Relaxed structures from a DFT study of an O vacancy near the interface of Al2O3 on Ge(001)

They can include metastable forms and reference structures, such as a clean host or a free molecule. Learned potentials proposed many of the starting structures, and made any amorphous part.

A periodic cell (Al52Ge96H4O89, charge -2), relaxed in r2SCAN:
241
Lattice="11.3521 0 0 0 11.3521 0 0.9681 0.4424 29.8057" pbc="T T T"
O 8.517 8.765 0.076
Ge 5.04 10.568 0.442
Ge 2.073 1.964 0.517
Ge 4.407 4.235 0.475
Ge 7.494 1.42 0.702
Ge 10.605 4.874 0.744
Ge 1.082 6.54 0.815
Ge 7.469 7.453 0.839
Ge 9.883 9.716 0.879
Ge 3.366 0.318 1.892
Ge 5.988 2.937 1.913
Ge 0.312 3.028 1.923
Ge 3.091 5.741 1.953
Ge 5.848 8.8 2.001
Ge 8.86 5.855 2.105
Ge 0.25 8.473 2.07
Ge 8.787 0.064 2.205
Ge 1.772 10.113 3.223
Ge 4.484 7.244 3.342
Ge 10.307 1.545 3.396
Ge 7.357 4.402 3.373
Ge 4.659 1.589 3.5
Ge 1.782 4.3 3.465
Ge 10.208 7.226 3.628
Ge 7.361 9.993 3.559
Ge 0.387 0.124 4.781
Ge 8.825 2.965 4.787
Ge 5.952 5.841 4.787
Ge 3.102 8.672 4.769
Ge 6.006 0.123 4.918
Ge 3.186 2.937 4.905
Ge 0.339 5.739 4.876
Ge 8.795 8.636 4.988
Ge 4.545 10.037 6.246
Ge 1.764 1.503 6.283
Ge 7.449 1.551 6.286
Ge 10.247 4.341 6.261
Ge 4.583 4.412 6.264
Ge 1.725 7.23 6.252
Ge 7.366 7.181 6.309
Ge 10.283 10.094 6.262
Ge 8.876 0.139 7.708
Ge 0.319 2.93 7.675
Ge 6.006 2.976 7.676
Ge 3.154 5.812 7.682
Ge 8.827 5.757 7.675
Ge 0.307 8.636 7.681
Ge 5.957 8.63 7.685
Ge 3.174 11.442 7.69
Ge 4.594 1.526 9.101
Ge 10.293 1.539 9.138
Ge 7.439 4.349 9.11
Ge 1.742 4.355 9.106
Ge 4.563 7.216 9.113
Ge 10.24 7.184 9.097
Ge 1.75 10.039 9.086
Ge 7.412 10.043 9.091
Ge 3.151 2.907 10.535
Ge 8.848 2.938 10.536
Ge 6.006 5.783 10.479
Ge 11.669 5.775 10.533
Ge 3.126 8.616 10.51
Ge 8.816 8.6 10.512
Ge 0.405 11.488 10.516
Ge 6.032 11.481 10.535
Ge 10.299 10.054 11.824
Ge 4.601 4.367 11.876
Ge 4.516 10.077 11.884
Ge 7.461 1.534 11.993
Ge 10.293 4.305 11.967
Ge 1.731 7.212 11.958
Ge 7.381 7.17 11.956
Ge 1.768 1.508 12.062
Ge 3.095 5.659 13.289
Ge 8.844 5.725 13.347
Ge 5.896 8.641 13.277
Ge 11.664 8.706 13.323
Ge 9.017 11.46 13.311
Ge 5.959 2.95 13.352
Ge 11.694 2.935 13.497
Ge 3.246 11.438 13.485
Ge 7.455 10.027 14.529
Ge 4.484 7.138 14.679
Ge 10.249 7.232 14.683
Ge 7.532 4.193 14.817
Ge 4.585 1.64 14.923
Ge 2.058 4.098 14.906
Ge 1.619 10.13 14.885
Ge 10.501 1.291 14.994
Ge 6.652 0.56 15.772
Ge 0.512 5.788 15.767
Ge 6.278 5.985 15.924
Ge 8.593 8.497 15.998
Ge 8.507 2.233 16.077
Ge 2.777 8.326 16.085
O 7.424 7.194 16.681
Ge 0.989 0.428 16.77
O 1.484 7.072 16.827
H 11.078 5.211 16.98
H 6.453 11.467 17.228
O 9.066 9.414 17.381
O 3.526 9.085 17.455
Ge 4.327 1.687 17.569
O 5.803 3.061 17.612
O 3.322 3.392 17.742
O 5.656 5.843 17.665
O 8.655 2.47 17.916
O 11.648 10.803 18.066
Al 4.79 4.375 18.228
O 6.425 9.141 18.195
Al 6.559 7.333 18.488
Al 0.964 6.77 18.558
Al 1.813 3.359 18.666
Al 4.725 9.144 18.66
Al 6.994 2.455 18.885
O 1.78 5.193 18.883
O 11.42 3.118 18.954
Al 8.308 9.326 18.965
O 5.74 1.265 19.272
O 10.716 6.202 19.33
O 1.267 8.252 19.341
O 8.08 7.537 19.391
Al 11.673 9.711 19.414
Al 9.844 2.224 19.466
O 5.015 7.656 19.573
O 10.015 9.136 19.85
O 4.417 4.756 19.869
O 4.421 10.377 19.907
O 8.16 1.752 20.12
O 6.88 3.812 20.061
Al 11.112 4.61 20.091
O 7.671 10.59 20.055
Al 6.006 11.221 20.217
O 2.456 3.096 20.317
Al 9.734 7.421 20.324
Al 2.73 4.966 20.447
O 10.295 0.712 20.55
O 9.695 3.712 20.615
O 1.348 10.681 20.715
Al 3.079 10.478 21.085
Al 5.656 4.433 21.188
O 2.987 6.567 21.204
Al 8.568 0.325 21.268
Al 8.138 3.189 21.332
O 1.002 5.024 21.309
Al 4.545 7.526 21.289
Al 11.628 0.442 21.651
O 5.638 6.136 21.713
O 11.118 7.414 21.729
O 8.745 6.962 21.827
Al 2.706 2.406 21.919
Al 1.359 6.684 21.923
O 3.42 0.666 22.018
O 3.506 9.012 22.017
O 6.19 11.481 21.983
O 4.546 3.332 22.093
O 6.223 8.509 22.125
O 0.955 1.899 22.343
Al 7.055 6.964 22.31
O 8.588 1.755 22.432
O 7.252 4.276 22.434
O 8.485 10.377 22.654
Al 4.87 0.599 23.074
Al 10.003 7.12 23.065
Al 6.741 9.895 23.093
O 11.246 10.908 23.158
O 2.552 3.27 23.53
O 1.642 6.775 23.6
Al 4.28 3.483 23.842
Al 3.827 9.08 23.773
O 5.085 10.386 23.896
O 7.369 6.472 23.993
Al 9.723 10.279 23.965
Al 8.789 1.877 24.137
Al 0.856 2.701 24.053
Al 7.101 4.605 24.154
O 10.34 5.803 24.245
O 9.959 8.479 24.184
O 4.804 1.839 24.315
O 10.248 2.892 24.375
O 4.41 7.609 24.395
O 7.338 2.767 24.628
O 5.284 4.793 24.56
O 2.558 10.033 24.643
Al 1.017 10.929 24.566
Al 12.086 5.945 24.728
O 7.132 9.158 24.833
O 8.992 11.641 24.946
O 1.287 1.248 25.065
O 0.821 4.251 25.177
Al 9.912 4.386 25.379
Al 7.631 7.512 25.388
Al 4.894 6.366 25.453
O 11.185 10.083 25.584
O 8.142 4.719 25.71
Al 10.696 8.275 25.947
Al 5.153 1.491 26.058
O 6.557 0.407 26.178
O 11.991 6.989 26.156
Al 6.406 10.004 26.272
Al 7.282 3.248 26.376
O 9.03 7.665 26.428
Al 3.229 10.156 26.368
O 3.705 0.59 26.454
O 6.328 6.919 26.481
O 2.747 3.108 26.635
O 3.761 5.891 26.726
Al 8.381 11.724 26.707
Al 2.11 1.452 26.77
O 5.612 3.006 26.833
O 8.449 2.165 27.037
Al 0.895 3.844 26.958
O 10.429 4.037 27.038
O 2.745 8.511 26.957
O 4.866 9.612 26.953
O 1.681 10.977 27.225
Al 2.129 6.837 27.272
O 7.913 9.995 27.313
Al 11.254 10.587 27.438
O 9.983 0.413 27.534
O 11.934 2.179 27.512
Al 3.467 4.345 27.602
O 10.705 8.924 27.663
Al 10.127 2.282 27.789
O 1.767 5.09 27.855
Al 8.971 8.7 27.964
Al 6.392 6.839 28.287
Al 3.867 8.617 28.432
O 6.253 5.196 28.866
O 7.991 7.482 28.904
H 5.569 10.511 28.897
O 2.619 1.367 28.974
O 2.535 7.332 28.97
Al 2.123 11.052 28.997
O 5.233 7.794 29.069
H 10.996 5.051 29.175
O 3.959 3.779 29.349
O 11.756 10.818 29.302
O 3.285 9.929 29.442
O 9.662 2.578 29.476
O 7.341 0.736 29.677

A periodic cell (Al52Ge96H4O89, charge -2), relaxed in r2SCAN:
241
Lattice="11.3521 0 0 0 11.3521 0 0.9681 0.4424 29.8057" pbc="T T T"
O 8.512 8.761 0.079
Ge 5.023 10.575 0.436
Ge 2.062 1.955 0.52
Ge 4.397 4.228 0.481
Ge 7.487 1.416 0.702
Ge 10.588 4.876 0.736
Ge 1.069 6.536 0.811
Ge 7.459 7.454 0.842
Ge 9.876 9.712 0.879
Ge 3.356 0.324 1.899
Ge 5.98 2.938 1.913
Ge 0.295 3.03 1.915
Ge 3.078 5.741 1.948
Ge 5.831 8.805 1.992
Ge 8.85 5.86 2.106
Ge 0.241 8.471 2.067
Ge 8.774 0.06 2.202
Ge 1.754 10.119 3.216
Ge 4.464 7.254 3.333
Ge 10.284 1.553 3.388
Ge 7.34 4.412 3.369
Ge 4.643 1.603 3.503
Ge 1.764 4.307 3.46
Ge 10.194 7.236 3.626
Ge 7.338 10.002 3.555
Ge 0.366 0.132 4.765
Ge 8.806 2.977 4.781
Ge 5.935 5.856 4.777
Ge 3.085 8.685 4.763
Ge 5.988 0.139 4.918
Ge 3.167 2.954 4.907
Ge 0.324 5.75 4.872
Ge 8.778 8.649 4.982
Ge 1.706 7.247 6.247
Ge 4.519 10.057 6.24
Ge 1.734 1.513 6.266
Ge 7.426 1.573 6.284
Ge 4.566 4.438 6.263
Ge 10.225 4.357 6.251
Ge 7.345 7.199 6.298
Ge 10.261 10.113 6.257
Ge 3.141 0.113 7.679
Ge 8.851 0.162 7.702
Ge 0.296 2.943 7.656
Ge 5.984 3.003 7.678
Ge 3.14 5.842 7.682
Ge 8.809 5.78 7.66
Ge 0.284 8.653 7.675
Ge 5.942 8.659 7.668
Ge 4.555 1.552 9.085
Ge 10.256 1.576 9.131
Ge 1.724 4.364 9.076
Ge 7.421 4.391 9.106
Ge 10.213 7.203 9.091
Ge 4.547 7.266 9.105
Ge 1.712 10.072 9.081
Ge 7.385 10.071 9.084
Ge 0.346 0.16 10.508
Ge 5.998 0.17 10.513
Ge 3.123 2.936 10.527
Ge 8.821 2.981 10.54
Ge 5.996 5.842 10.468
Ge 11.656 5.775 10.495
Ge 8.79 8.629 10.502
Ge 3.118 8.68 10.501
Ge 4.601 4.401 11.839
Ge 10.238 10.09 11.835
Ge 1.713 7.233 11.882
Ge 4.504 10.138 11.905
Ge 1.725 1.526 12.038
Ge 7.416 1.572 11.971
Ge 10.275 4.348 11.973
Ge 7.364 7.22 11.969
Ge 3.163 5.789 13.212
Ge 11.663 8.712 13.24
Ge 5.975 3.036 13.337
Ge 5.88 8.704 13.298
Ge 8.923 11.504 13.31
Ge 8.825 5.761 13.354
Ge 11.594 2.87 13.492
Ge 3.176 11.482 13.494
Ge 10.201 7.352 14.635
Ge 7.319 10.186 14.593
Ge 1.86 4.341 14.666
Ge 4.511 7.188 14.717
Ge 1.565 10.084 14.842
Ge 4.572 1.719 14.852
Ge 7.556 4.224 14.866
Ge 10.397 1.237 15.035
Ge 11.759 5.915 15.787
Ge 6.48 0.677 15.945
Ge 6.379 6.094 15.913
Ge 8.589 8.676 15.975
Ge 2.76 8.34 16.096
Ge 8.447 2.234 16.181
Ge 3.477 3.422 16.319
O 7.537 7.306 16.621
Ge 0.912 0.314 16.738
O 1.452 7.083 16.854
H 11.034 5.208 16.957
O 2.359 2.477 17.381
O 9.097 9.535 17.385
H 6.143 11.585 17.358
O 6.271 3.29 17.544
O 3.489 9.105 17.467
O 5.792 6.006 17.654
O 8.743 2.354 17.985
Al 5.114 4.418 18.088
O 11.762 10.677 18.098
O 6.418 9.187 18.15
Al 6.598 7.425 18.5
Al 0.998 6.667 18.59
Al 4.726 9.175 18.649
Al 1.665 3.217 18.738
O 1.842 5.073 18.765
Al 6.996 2.434 18.908
Al 8.402 9.364 18.989
O 11.316 3.088 19.083
O 5.759 1.264 19.243
O 10.721 6.138 19.334
O 8.127 7.581 19.374
O 1.313 8.126 19.426
Al 11.756 9.616 19.469
Al 9.801 2.179 19.561
O 5.046 7.696 19.57
O 4.46 4.654 19.693
O 10.078 9.099 19.862
O 4.425 10.377 19.914
O 6.908 3.781 20.124
O 7.688 10.562 20.08
O 8.144 1.725 20.194
Al 11.032 4.567 20.175
Al 6.019 11.251 20.186
O 2.487 3.043 20.294
Al 2.792 4.9 20.328
Al 9.755 7.387 20.329
O 10.278 0.666 20.602
O 9.652 3.69 20.752
O 1.365 10.63 20.75
Al 5.625 4.398 21.13
O 3.039 6.487 21.14
Al 3.107 10.462 21.1
O 1.041 4.987 21.23
Al 4.565 7.507 21.268
Al 8.539 11.648 21.319
Al 8.095 3.151 21.409
O 5.645 6.095 21.648
Al 11.628 0.398 21.67
O 11.13 7.342 21.729
O 8.747 6.93 21.824
Al 2.709 2.387 21.916
Al 1.402 6.629 21.868
O 3.429 0.647 22.037
O 3.508 8.969 22.014
O 6.199 11.438 21.983
O 4.498 3.362 22.068
O 6.217 8.444 22.152
O 0.957 1.868 22.341
Al 7.054 6.891 22.313
O 8.553 1.707 22.497
O 7.232 4.256 22.495
O 8.481 10.329 22.681
Al 4.887 0.569 23.075
Al 10.008 7.083 23.064
Al 6.736 9.848 23.092
O 11.244 10.873 23.178
O 2.549 3.23 23.542
O 1.676 6.692 23.553
Al 4.275 3.477 23.827
Al 3.828 9.047 23.77
O 5.085 10.355 23.9
O 7.363 6.443 24.01
Al 9.72 10.245 23.984
Al 0.857 2.666 24.059
Al 8.786 1.846 24.188
Al 7.094 4.576 24.199
O 10.349 5.772 24.248
O 9.975 8.444 24.187
O 4.827 1.834 24.296
O 10.25 2.86 24.402
O 4.402 7.587 24.418
O 5.273 4.77 24.582
O 2.559 10.001 24.644
Al 1.019 10.895 24.574
O 7.341 2.74 24.684
Al 12.104 5.911 24.705
O 7.13 9.132 24.848
O 9 11.604 24.98
O 1.284 1.215 25.073
O 0.823 4.222 25.182
Al 9.92 4.364 25.392
Al 7.631 7.489 25.396
Al 4.895 6.343 25.466
O 11.193 10.05 25.6
O 8.148 4.701 25.746
Al 10.706 8.242 25.95
Al 5.164 1.481 26.046
O 12.013 6.965 26.132
O 6.56 11.739 26.191
Al 6.408 9.985 26.28
O 3.712 0.573 26.435
Al 7.289 3.23 26.422
O 9.035 7.643 26.433
Al 3.238 10.135 26.363
O 6.33 6.899 26.495
O 2.748 3.085 26.641
O 3.767 5.872 26.743
Al 8.384 11.696 26.733
Al 2.115 1.427 26.764
O 5.609 2.986 26.857
Al 0.901 3.819 26.962
O 2.753 8.492 26.96
O 4.87 9.598 26.973
O 8.453 2.136 27.074
O 10.437 4.012 27.053
O 1.693 10.954 27.232
Al 2.137 6.815 27.269
O 7.912 9.972 27.329
Al 11.263 10.556 27.444
O 11.943 2.153 27.52
Al 3.473 4.321 27.604
O 9.991 11.735 27.555
O 10.715 8.889 27.674
Al 10.139 2.255 27.803
O 1.77 5.069 27.86
Al 8.977 8.677 27.965
Al 6.391 6.824 28.296
Al 3.87 8.601 28.437
O 6.254 5.181 28.877
O 7.992 7.466 28.912
H 5.546 10.528 28.889
O 2.631 1.346 28.982
O 2.53 7.318 28.969
Al 2.131 11.032 29.002
O 5.232 7.776 29.084
H 10.975 5.054 29.167
O 11.764 10.799 29.308
O 3.955 3.766 29.359
O 9.675 2.564 29.492
O 3.287 9.905 29.46
O 7.329 0.739 29.676

A periodic cell (Al52Ge96H4O89), relaxed in r2SCAN:
241
Lattice="11.3521 0 0 0 11.3521 0 0.9681 0.4424 29.8057" pbc="T T T"
O 8.519 8.76 0.085
Ge 5.042 10.559 0.426
Ge 2.078 1.957 0.504
Ge 4.413 4.228 0.464
Ge 7.496 1.411 0.695
Ge 10.608 4.863 0.724
Ge 1.084 6.53 0.807
Ge 7.473 7.443 0.835
Ge 9.887 9.71 0.876
Ge 3.369 0.308 1.876
Ge 5.991 2.928 1.901
Ge 0.316 3.02 1.906
Ge 3.096 5.731 1.938
Ge 5.848 8.789 1.987
Ge 8.867 5.842 2.09
Ge 0.255 8.464 2.058
Ge 8.788 0.054 2.197
Ge 1.78 10.101 3.203
Ge 4.488 7.232 3.324
Ge 10.313 1.535 3.376
Ge 1.79 4.288 3.445
Ge 7.364 4.39 3.355
Ge 4.661 1.58 3.481
Ge 7.361 9.982 3.541
Ge 10.214 7.214 3.609
Ge 3.107 8.66 4.75
Ge 0.393 0.111 4.759
Ge 8.832 2.954 4.766
Ge 5.958 5.828 4.766
Ge 6.009 0.115 4.896
Ge 3.193 2.927 4.887
Ge 0.346 5.726 4.852
Ge 8.799 8.624 4.964
Ge 10.26 4.327 6.233
Ge 4.593 4.399 6.245
Ge 1.733 7.212 6.225
Ge 4.552 10.027 6.218
Ge 10.29 10.077 6.234
Ge 1.773 1.488 6.256
Ge 7.455 1.537 6.258
Ge 7.375 7.167 6.281
Ge 0.329 2.914 7.646
Ge 8.843 5.745 7.642
Ge 8.879 0.122 7.677
Ge 6.018 2.96 7.655
Ge 3.164 5.801 7.66
Ge 0.312 8.614 7.652
Ge 5.966 8.621 7.652
Ge 3.177 11.422 7.666
Ge 4.596 1.509 9.068
Ge 10.301 1.515 9.098
Ge 1.751 4.339 9.073
Ge 7.463 4.34 9.073
Ge 4.578 7.213 9.078
Ge 10.245 7.17 9.07
Ge 1.752 10.013 9.053
Ge 7.424 10.024 9.059
Ge 6.038 5.787 10.426
Ge 3.152 2.886 10.508
Ge 8.878 2.929 10.503
Ge 11.682 5.757 10.507
Ge 3.137 8.605 10.489
Ge 8.821 8.583 10.496
Ge 0.386 11.442 10.476
Ge 6.04 11.468 10.503
Ge 4.631 4.367 11.791
Ge 10.302 10.015 11.817
Ge 7.504 1.499 11.934
Ge 10.307 4.302 11.949
Ge 7.398 7.149 11.936
Ge 1.732 7.196 11.928
Ge 4.55 10.055 11.861
Ge 1.747 1.465 11.996
Ge 3.176 5.67 13.235
Ge 6.015 2.986 13.262
Ge 8.857 5.703 13.349
Ge 5.898 8.604 13.273
Ge 11.675 8.67 13.329
Ge 9.023 11.448 13.304
Ge 3.169 11.368 13.444
Ge 11.671 2.857 13.467
Ge 7.433 10.031 14.489
Ge 4.638 1.578 14.68
Ge 2.08 4.072 14.728
Ge 4.49 7.132 14.701
Ge 10.274 7.186 14.686
Ge 7.523 4.197 14.817
Ge 1.58 10.103 14.918
Ge 10.486 1.256 15.015
Ge 6.645 0.591 15.786
Ge 0.584 5.716 15.819
Ge 6.277 5.987 15.945
Ge 8.584 8.499 16.027
Ge 8.513 2.267 16.092
Ge 2.772 8.312 16.1
O 7.426 7.197 16.684
Ge 0.97 0.429 16.805
O 1.501 7.02 16.848
H 11.153 5.073 16.991
H 6.364 11.426 17.201
O 9.038 9.448 17.383
O 3.522 9.083 17.453
O 5.824 3.082 17.617
Ge 4.446 1.665 17.701
O 5.653 5.849 17.678
O 3.349 3.337 17.806
O 8.654 2.484 17.923
O 11.618 10.807 18.082
O 6.402 9.143 18.192
Al 4.79 4.385 18.263
Al 6.54 7.344 18.528
Al 0.985 6.765 18.604
Al 1.824 3.364 18.719
Al 4.706 9.144 18.678
Al 7.02 2.5 18.903
O 1.816 5.193 18.896
O 11.427 3.116 18.981
Al 8.31 9.331 18.988
O 5.7 1.294 19.237
O 10.727 6.196 19.334
O 1.274 8.275 19.327
O 8.079 7.544 19.39
Al 11.667 9.72 19.441
Al 9.85 2.217 19.508
O 5.002 7.666 19.594
O 4.423 4.766 19.897
O 10.008 9.135 19.853
O 4.401 10.412 19.891
O 7.65 10.612 20.04
O 8.136 1.757 20.128
O 6.872 3.829 20.077
Al 11.102 4.609 20.123
Al 5.989 11.236 20.222
Al 9.738 7.418 20.34
O 2.466 3.096 20.35
Al 2.74 4.969 20.487
O 10.275 0.713 20.568
O 9.683 3.71 20.628
O 1.337 10.696 20.721
Al 3.068 10.493 21.102
Al 5.658 4.446 21.231
O 2.981 6.579 21.221
Al 8.535 0.331 21.298
O 1.004 5.027 21.318
Al 4.541 7.539 21.323
Al 8.13 3.197 21.363
Al 11.613 0.45 21.673
O 5.638 6.152 21.728
O 11.114 7.41 21.731
O 8.743 6.961 21.827
O 3.42 0.678 22.024
Al 2.693 2.408 21.956
Al 1.356 6.685 21.951
O 3.508 9.028 22.017
O 6.191 11.532 21.963
O 4.54 3.344 22.116
O 6.227 8.524 22.122
Al 7.056 6.977 22.325
O 8.579 1.767 22.445
O 0.941 1.909 22.354
O 7.239 4.285 22.447
O 8.473 10.385 22.664
Al 4.877 0.623 23.078
Al 9.996 7.12 23.078
Al 6.741 9.89 23.121
O 11.239 10.908 23.167
O 2.542 3.278 23.55
O 1.639 6.779 23.621
Al 3.827 9.097 23.779
Al 4.27 3.494 23.87
O 5.092 10.402 23.877
O 7.378 6.481 24
Al 9.719 10.283 23.986
Al 0.842 2.707 24.077
Al 8.78 1.885 24.158
Al 7.097 4.614 24.174
O 9.949 8.482 24.188
O 4.799 1.849 24.328
O 10.337 5.804 24.251
O 10.24 2.899 24.388
O 4.419 7.619 24.374
O 7.331 2.779 24.642
O 5.281 4.807 24.567
O 2.558 10.041 24.646
Al 1.012 10.932 24.577
Al 12.079 5.947 24.746
O 7.127 9.165 24.845
O 8.981 11.646 24.955
O 1.279 1.25 25.073
O 12.164 4.254 25.192
Al 9.908 4.393 25.398
Al 7.633 7.518 25.399
Al 4.889 6.383 25.453
O 11.172 10.086 25.586
O 8.137 4.729 25.727
Al 10.695 8.277 25.958
Al 5.146 1.496 26.072
O 6.552 0.413 26.193
O 11.986 6.989 26.171
Al 6.408 10.01 26.293
Al 7.274 3.26 26.395
O 9.03 7.669 26.437
Al 3.225 10.157 26.376
O 3.701 0.588 26.46
O 6.323 6.932 26.484
O 2.748 3.108 26.628
O 3.76 5.895 26.721
Al 8.375 11.732 26.722
Al 2.108 1.453 26.776
O 5.596 3.02 26.843
O 8.443 2.174 27.05
Al 0.897 3.847 26.972
O 2.748 8.509 26.957
O 4.864 9.613 26.961
O 10.429 4.042 27.055
O 1.675 10.974 27.225
Al 2.133 6.834 27.276
O 7.912 10 27.325
Al 11.248 10.594 27.442
O 9.98 0.421 27.541
O 11.936 2.182 27.521
Al 3.485 4.339 27.589
O 10.704 8.931 27.671
Al 10.128 2.287 27.795
O 1.781 5.086 27.866
Al 8.971 8.703 27.969
Al 6.39 6.842 28.288
Al 3.869 8.617 28.436
O 6.254 5.194 28.858
O 7.992 7.479 28.906
H 5.568 10.504 28.883
O 2.624 1.363 28.964
O 2.537 7.335 28.971
Al 2.122 11.048 28.994
O 5.233 7.794 29.081
H 10.988 5.039 29.159
O 3.968 3.768 29.35
O 11.755 10.824 29.307
O 3.285 9.928 29.45
O 9.67 2.58 29.487
O 7.344 0.728 29.672
